When SrSnP2O8 [C2/m] is calculated with PBEsol, the shear modulus (Hill average) is 43.61 GPa, the Young's modulus (Hill average) is 108.0 GPa, the Poisson's ratio (Hill average) is 0.239, the longitudinal speed of sound in a polycrystal is 5.553 km/s and the transverse speed of sound in a polycrystal is 3.254 km/s.
When LaRh2Si2N [No. 139] is calculated with SevenNet-l3i5 (machine-learned potential), the shear modulus (Hill average) is 37.34 GPa, the Young's modulus (Hill average) is 104.4 GPa, the elastic constant C11 is 201.6 GPa, the elastic constant C12 is 143.4 GPa, the elastic constant C13 is 146.9 GPa and the elastic constant C33 is 266.7 GPa.